crystal  space group  case  functional  remark  result
a-SiO2 with an OH site density of 4.1 sites/nm²  -  H2O adsorbed on a full inhibitor layer of trimethoxy(propyl)silane (bound by Si(nPr)(OMe)3 + H* → SiC5H13O2* + CH4O; 2.8 per nm²), A = 1.45 nm² per cell  transition-state theory on optB88-vdW//r²SCAN+rVV10  r2SCAN+rVV10 missed its lab check on layers' densities and losses; one patch of a glass that a learned potential made; the slab has a lower form  Arrhenius parameter Ea of molecular desorption at 250 °C 0.33 eV; 150 °C rate constant for desorption as the intact molecule, as log10(k/s⁻¹) 12.0; 250 °C rate constant for desorption as the intact molecule, as log10(k/s⁻¹) 12.8
Ge  -  substitutional mercury (Hg_Ge), at the measured lattice, charge -2, atom: Ge with 3 Ge at 2.42 to 2.43 Å and 1 Hg at 2.50 Å, 2.5 Å from the defect  r2SCAN meta-GGA  -  ground-state partial charge on germanium from Bader analysis 0.06 e; shift in the QTAIM atomic charge of Ge from its value in the defect-free crystal 0.06 e
a-InGaZnO4 model prepared by cooling at 270 K/ps  -  O atom (bonded to 2 Ga and 1 Zn; 3.16 Å from the defect) at an O vacancy (charge 0; the missing O was bonded to 1 In and 3 Zn; nearest metals In at 1.4 Å, Zn at 1.7 Å, Zn at 2.1 Å, Zn at 2.4 Å and Ga at 3.7 Å)  r2SCAN meta-GGA  not checked against measurements; a learned potential made the glass; with the core hole its sign may differ  initial-state ΔBE(O 1s) vs. the O mean in the defect-free film 0.74 eV; O 1s binding energy shift in the initial-state approximation, relative to the same atom without the defect 0.17 eV
beta-Si3N4  -  sulfur-for-nitrogen substitution (S_N), S = 1/2 center of charge -2 and roughly C1 symmetry, on the N site coordinated by 3 Si at 1.74 Å on average  PBEsol on HSE06 geometries  this charge is never the stable one  net unpaired spin on all nitrogen atoms combined 0.25 electrons; net unpaired spin on all sulfur atoms combined 0.13 electrons; net unpaired spin on all silicon atoms combined 0.62 electrons
TiN(100) surface carrying 8.4 adsorbed oxygen atoms per nm², with no adsorbates beforehand  -  removal of one surface atom as Ti(g), surface area of 0.71 nm² per cell  rev-vdW-DF2//r²SCAN+rVV10  not checked against measurements; a rebuilt layer, which a real surface needn't reach; an upper bound; the slab may be too thin  lowest removal energy found among the sites, with any ligands supplied by the surface 10.82 eV
a free-standing (001) film of 6 cation layers cut from tetragonal (P42/nmc) Hf0.5Zr0.5O2  -  indexed on a 3.6 × 3.6 × 5.2 Å cell, Hf and Zr in alternate planes, with 2 HF taken up on each face per 26 Å² cell  LDA on r²SCAN+rVV10 geometries  not checked against measurements; it may have no barrier to the lower form; only metastable  surface energy per unit area (mean of both faces, relative to the crystal and free HF at 0 K) -0.86 J m⁻²; ΔE vs. bulk m-phase (P21/c) and free HF at 0 K -145.4 meV per cation; [E(slab + n HF) − E(bare slab) − n E(HF)]/n -2.053 eV
bare Ru(0001) surface against a hydroxylated ZrO2(-111) surface of the monoclinic phase, with 4.5 bridging OH per nm²  -  initial uptake of bis(ethylcyclopentadienyl)ruthenium after the inhibitor butanal (100 Pa; a full layer wherever it stays), 10 Pa precursor partial pressure  transition-state theory on optB88-vdW//r²SCAN+rVV10 (no better than guessing on published processes)  r2SCAN+rVV10 missed its lab check on sticking probabilities; first steps on ideal surfaces, not a film's selectivity; this approach missed its lab check on selectivity; uptake on Ru(0001) is rough; uptake on ZrO2 is rough  log10 of the relative uptake rate on Ru(0001) versus ZrO2 at 150 °C 1.7; log10 of the relative uptake rate on Ru(0001) versus ZrO2 at 250 °C 1.4; log10 of the relative uptake rate on Ru(0001) versus ZrO2 at 350 °C 1.2
fluorite-type LaH2  Fm-3m, #225  after r2SCAN structural relaxation  r²SCAN + Boltzmann transport with a constant mean free path  this method missed its lab check  295 K Hall concentration (unsigned, from the mean Hall coefficient) 42.9 ×10²² cm⁻³; Hall mobility μH at 295 K per nanometer of mean free path 0.0838 cm²/Vs
complexation equilibrium [Sn(H2O)5]²⁺ + H2PO4⁻ ⇌ [Sn(H2PO4)(H2O)4]⁺ + H2O in water  -  ligand, in any protonation state: phosphate  PBE0-D3(BJ)/SMD//B3LYP-D4 with 12 explicit outer waters  the same calculation in ωB97M-V/SMD missed its lab check; the method's mean absolute error on like measurements is 2.2 log units  lg K for complex formation at 25 °C 0.4
Al(CH3CH(CH2)CH3)2(Me-amd) adsorbed on Al-terminated θ-CuAl2(001)  -  Me-amd: N,N'-dimethylacetamidinate  rev-vdW-DF2  -  ZPE change on adsorption 0.02 eV; q_ads (Bader) -1.67 e; work function change upon adsorption at one adsorbate per 1.83 nm² -0.27 eV; highest adsorbate normal-mode frequency (harmonic approximation) 3005 cm-1
ZnO  -  complex formed by a lithium-for-zinc substitution and a nitrogen-for-oxygen substitution (Li_Zn–N_O), charge -1, C3v symmetry, local vibrational mode: the 3rd highest of 4, degenerate, in a phonon gap  HSE06 at r²SCAN's lattice  its lab check passed, but had no case like this  harmonic frequency 342 cm-1
*HCO → *CO + *H over Ni(111)  -  -  RPBE//rev-vdW-DF2  -  forward barrier Ea,fwd, referenced to the adsorbed reactant 0.22 eV
gas-phase reaction Al(CH3)3 + SiH3OH → Al(OSiH3)(CH3)2 + CH4  -  second reactant: a molecular model of a lone silanol, in its smallest model; surface modeled: silica  ωB97X-D3(BJ)  -  entropy of the singlet transition state relative to the separated reactants at 298 K and 1 bar -163.4 J/(mol K); change in zero-point energy on going from the free reactants to the singlet transition state -1.0 kJ mol⁻¹
wurtzite AlN alloyed with Li and Ta at 16.7% and 16.7% of the cation sites, respectively  -  zero pressure, one Al32Li8Ta8N48 SQS  DFT (PBEsol)  not checked against measurements  a-axis lattice parameter 3.237 Å; unit-cell dimension along the c axis 4.792 Å
gas-phase reaction GaMe3 + HF → GaMe2F + CH4  -  -  ωB97M-V//PBE0-D3(BJ)  -  reaction enthalpy change, ΔH_rxn (298 K) -123.7 kJ mol⁻¹; reaction Gibbs free energy at 298 K and 1 bar -123 kJ mol⁻¹; reaction Gibbs free energy at 500 K and 1 bar -123 kJ mol⁻¹; reaction Gibbs free energy at 700 K and 1 bar -122 kJ mol⁻¹
previously adsorbate-free (10-10) face of GaN loaded with 2.0 HCl per square nanometer  -  surface area of 0.99 nm² per cell  r²SCAN+rVV10  -  average Bader charge on added Cl atoms coordinated to 1 Ga -0.64 e; mean Cl-Ga bond distance for added Cl coordinated to 1 Ga 2.180 Å